Computed values

r2SCAN run on MnPtPd2 (P4/mmm), using the MnPtNi2 cell parameters finished: calculated energy band gap = 0.00 eV
GFN1-xTB (tight binding) run on ZrSi3C2Ge2 (P-4m2) (remark: doubtful: it relaxed to a cell whose proportions differ from the given one's by over 8%) finished: calculated energy band gap = 0.00 eV
LDA (VWN) run on UAsSe (I4/mmm) finished: calculated energy band gap = 0.00 eV; vs measured: UAsSe (PbFCl type, P4/nmm): band gap = 0 eV (metallic, no gap)
HSE06 run on SnGe11 (C222), -1.5% biaxial (010) strain at constant perpendicular cell length finished: calculated energy band gap = 0.58 eV